(101) Hf₃Ge₂ surface [P4/mbm, No. 127], 8.1-Å-thick slab by HSE06 hybrid DFT (remark: doubtful: it includes the strain energy of another functional's geometry) => surface energy 2.28 J/m2
(101̄0) CoAl₆Ge₂ surface [P6̄2m, No. 189], 11.5-Å-thick slab by HSE06 hybrid DFT (remark: doubtful: it includes the strain energy of another functional's geometry) => surface energy 0.83 J/m2
(101̄0) Ca₂Cu₄SiGe surface [P3̄m1, No. 164], 10.6-Å-thick slab by r2SCAN meta-GGA => surface energy 1.40 J/m2
Y2MnGa3 [P63/mmc], (10-10) surface, 9.5 Å film by HSE06 hybrid DFT (remark: doubtful: it includes the strain energy of another functional's geometry) => surface energy 1.12 J/m2
(110) Ca₂MgAu surface [P4/mmm, No. 123], 5.1-Å-thick slab by HSE06 hybrid DFT (remark: doubtful: it includes the strain energy of another functional's geometry) => surface energy 0.55 J/m2
HfVGe [P4/nmm], (100) surface, 11.0 Å film by PET-MAD-S 1.6 (machine-learned potential) => surface energy 2.51 J/m2
(010) CsRbIn₂O₂ surface [Cm, No. 8], 5.3-Å-thick slab by HSE06 hybrid DFT (remark: doubtful: the cells may differ in a second way, such as a distortion that only some of them made, so their differences needn't come from the stated change) => surface energy 0.23 J/m2
(112̄0) Pt₃Ag surface [R3̄m, No. 166], 8.3-Å-thick slab by EAM (force field) => surface energy 2.11 J/m2
Ru2Rh [P-3m1], (10-10) surface, 9.3 Å film by DFT (PBEsol) => surface energy 3.16 J/m2
ZrCrGe [P-62m], (10-10) surface, 17.5 Å film by HSE06 hybrid DFT (remark: doubtful: it includes the strain energy of another functional's geometry) => surface energy 2.24 J/m2
Hf2TaNbO8 [Cmm2], (100) surface, 10.2 Å film by r2SCAN meta-GGA (remark: doubtful: a label or description may not fit the structure that was computed) => surface energy 0.88 J/m2
(100) Pd₂AuAg₂In₂ surface [C2/m, No. 12], 4.6-Å-thick slab by r2SCAN meta-GGA => surface energy 0.96 J/m2
(010) SrMg₅In₂ surface [Immm, No. 71], 13.0-Å-thick slab by r2SCAN meta-GGA => surface energy 0.66 J/m2
plumbic oxide (PbO₂) [C2/m, No. 12], (110) facet, 8.8-Å-thick slab by HISS (remark: doubtful: it includes the strain energy of another functional's geometry) => surface energy 1.18 J/m2
(100) Zr₆MoRh surface [I4/mmm, No. 139], 4.6-Å-thick slab by DFT (PBEsol) => surface energy 1.67 J/m2
(110) Ti₂V₂GaS₈ surface [Imm2, No. 44], 14.5-Å-thick slab by DFT (PBEsol) => surface energy 0.40 J/m2
(100) Ba₃Pt₇Ga₂ surface [C2/m, No. 12], 13.8-Å-thick slab by MACE-MPA-0 (machine-learned potential) => surface energy 0.90 J/m2
strontium titanium oxide (SrTiO₃) [R3̄, No. 148], (101̄1) facet, 13.3-Å-thick slab by PET-OMat-S (machine-learned potential) => surface energy 0.61 J/m2
SrNiH6 [R-3m], (11-20) surface, 7.0 Å film by BEEF-vdW (remark: doubtful: it includes the strain energy of another functional's geometry) => surface energy 0.65 J/m2
PtPd3Bi8 [R-3], (0001) surface, 3.9 Å film by HISS (remark: doubtful: it includes the strain energy of another functional's geometry) => surface energy 0.31 J/m2
(010) Cd₄HgS₄Se surface [Imm2, No. 44], 6.3-Å-thick slab by PBEsol+D3(BJ) (remark: doubtful: it includes the strain energy of another functional's geometry) => surface energy 0.68 J/m2
(101̄0) Zr₃RhNi₂Ga₃ surface [P6̄2m, No. 189], 17.9-Å-thick slab by r2SCAN meta-GGA => surface energy 2.28 J/m2
(112̄0) Zr₃TiAs₄ surface [P3m1, No. 156], 7.5-Å-thick slab by HSE06 hybrid DFT (remark: doubtful: it includes the strain energy of another functional's geometry) => surface energy 1.48 J/m2
KNO2 [P21/c], (001) surface, 6.7 Å film by DFT-LDA (remark: doubtful: it includes the strain energy of another functional's geometry) => surface energy 0.17 J/m2
Sc4Au2AgGa [R-3m], (11-20) surface, 9.5 Å film by r2SCAN meta-GGA => surface energy 1.21 J/m2
(010) SnPtO₄ surface [Cmmm, No. 65], 13.2-Å-thick slab by optB88-vdW (remark: doubtful: it includes the strain energy of another functional's geometry) => surface energy 1.16 J/m2
(100) HfPtPd₂ surface [I4/mmm, No. 139], 7.9-Å-thick slab by BEEF-vdW (remark: doubtful: it includes the strain energy of another functional's geometry) => surface energy 1.89 J/m2
(001) Ti₃CN₂ surface [Cmcm, No. 63], 8.5-Å-thick slab by r²SCAN+rVV10 => surface energy 1.82 J/m2
(100) TiCoAl surface [I4mm, No. 107], 5.6-Å-thick slab by EAM (force field) => surface energy 1.46 J/m2
(110) MnAgAl₂ surface [P4/mmm, No. 123], 3.9-Å-thick slab by MS-B86bl (remark: doubtful: it includes the strain energy of another functional's geometry) => surface energy 1.37 J/m2
VMoRu [P4/nmm], (100) surface, 12.1 Å film by HSE06 hybrid DFT (remark: doubtful: it includes the strain energy of another functional's geometry) => surface energy 3.18 J/m2
PtAu4Ag [Cmc21], (010) surface, 14.8 Å film by r2SCAN meta-GGA => surface energy 1.03 J/m2